Computed values

We ran DFT (LDA) on Se substituting for Te in Y2BiTe (space group R-3m) (1 in 7) (remark: doubtful: it includes the strain energy of another functional's geometry) and found that its substitutional energy is -0.71 eV. When Sr2In3GaS8 (space group P222) is calculated with DFT (r2SCAN), the enthalpy of formation is -1.26 eV per atom. We ran hybrid DFT (HSE06) on a neutral aluminum antisite on the iron site (Al(Fe)) (next to 6 Fe) in Nb3Fe7CoAl (space group #156) (supercell size: 36 atoms) (remark: not the ground state) and found that its D(E) averaged from about 0.4 eV below to about 0.4 eV above E_F is 0.439 states/eV per atom, its degree of spin polarisation around E_F is 20.72 %, its total magnetic moment per cell is 51.73 Bohr magnetons and its maximum local spin moment is 3.012 Bohr magnetons. When Sc2Pt2Ga3Al(010) surface (space group #8) (film thickness 4.2 Å) is calculated with DFT (r2SCAN), the average nearest-neighbour interatomic distance is 2.587 Å, the slab thickness between the outermost nuclei is 2.743 Å and the separation of the closest pair of atoms is 2.534 Å. When a neutral vacancy on the scandium sublattice (V(Sc)) in ScPd2Ni (space group #123) (supercell size: 32 atoms) is calculated with hybrid DFT (HSE06) (remark: doubtful: the cells may be in different spin or electronic states, so their differences needn't come from the stated change), the D(E) averaged from about 0.4 eV below to about 0.4 eV above E_F is 0.212 states/eV per atom, the degree of spin polarisation around E_F is -27.48 %, the total magnetic moment per cell is 7.219 Bohr magnetons and the maximum local spin moment is 0.965 Bohr magnetons. When manganese replacing platinum (Mn(Pt)) in pyrite PtN2 (x_Mn = 12.5%) is calculated with mBJ, the calculated maximum bandgap in the neighbourhood of the Fermi energy is 1.170 eV and the calculated energy gap between occupied and unoccupied states is 1.170 eV. We ran DFT (r2SCAN) on Sr3PdSn3Bi2 (space group #189) and found that its a is 8.226 Å, its cell parameter along the c axis is 4.633 Å, its calculated density is 6.993 g/cm³, its average nearest-neighbour interatomic distance is 3.111 Å and its separation of the closest pair of atoms is 2.937 Å. We ran DFT-PBEsol on the (100) surface of CsTl2NbTe4 (space group I-42m) (8.2 Å film) and found that its conduction band minimum below the vacuum level is 3.90 eV. We ran WC on Y2TaPd9 (space group #123) and found that its D(E) averaged from about 0.4 eV below to about 0.4 eV above E_F is 0.200 states/eV per atom. When Ti4V2C3N3 (space group P3m1) is calculated with PET-MAD-S 1.6 (machine-learned potential), the enthalpy of formation is -1.36 eV per atom. We ran r2SCAN+SOC on a neutral magnesium antisite on the platinum site (Mg(Pt)) in SrMgPt2Sn (space group #119) (pure-element reservoirs, 25-atom supercell) (remark: doubtful: it includes the strain energy of another functional's geometry) and found that its E_form is 1.80 eV. We ran DFT (r2SCAN) on SrCaMnBiO6 (space group Cm) and found that its V/N is 12.8 A^3/atom. When PtCu6(10-11) surface (space group #166) (film thickness 10.4 Å) is calculated with DFT (r2SCAN), the workfunction is 4.39 eV. We ran DFT-PBEsol on Ti5MnRh4(110) surface (space group #123) (film thickness 6.3 Å) and found that its total magnetic moment per atom is 0.04 μB per atom. When a free-standing 2D crystal of Ni5AlSe2 (space group #139) (3-layer stack) is calculated with PBEsol+DMFT, the calculated band-gap energy is 0.00 eV. We ran DFT (r2SCAN) on ZrSnS4(110) surface (space group #74) (film thickness 7.7 Å) and found that its calculated band-gap energy is 1.18 eV. When a neutral potassium antisite on the strontium site (K(Sr)) in KSrBrI2 (space group #63) (pure-element reservoirs, 30-atom supercell) is calculated with vdW-DF2 (remark: doubtful: it includes the strain energy of another functional's geometry), the E_form is 3.11 eV. We ran r2SCAN+D3(BJ) on Hf2Nb2Se3STe4 (space group #1) and found that its calculated density is 7.083 g/cm³, its average nearest-neighbour interatomic distance is 2.640 Å, its a is 7.371 Å, its unit-cell parameter b is 7.401 Å, its cell parameter along the c axis is 7.429 Å and its average distance d_avg from Se to the 3 nearest atoms is 2.625 Å. When Au3Cu3Ga (space group #176) is calculated with DFT-PBEsol, the D(E) averaged from about 0.4 eV below to about 0.4 eV above E_F is 0.288 states/eV per atom. We ran DFT (r2SCAN) on a neutral Ga-on-P antisite (site 1 of 6) in InGa3Al2P6 (space group Pmm2) (24-atom cell, from the pure elements) and found that its E_form is 2.88 eV. When a neutral vacancy on the sulfur sublattice (V(S)) in Pt3S4Te2 (space group #12) (pure-element reservoirs, 27-atom supercell) is calculated with r2SCAN+D3(BJ), the E_form is 2.05 eV. When Nb5CrCN5 (space group #6) is calculated with hybrid DFT (HSE06) (remark: not the ground state), the D(E) averaged from about 0.4 eV below to about 0.4 eV above E_F is 0.297 states/eV per atom, the degree of spin polarisation around E_F is 5.45 % and the maximum local spin moment is 2.845 Bohr magnetons. When cadmium replacing manganese (Cd(Mn)) in CuMnTe2 (space group #115) (x_Cd = 25%) is calculated with hybrid DFT (HSE06), the maximum local spin moment is 4.498 Bohr magnetons. We ran DFT-PBEsol on Mg2Zn3S5 (space group #44) and found that its calculated lowest direct band-gap energy E_dir is 2.432 eV.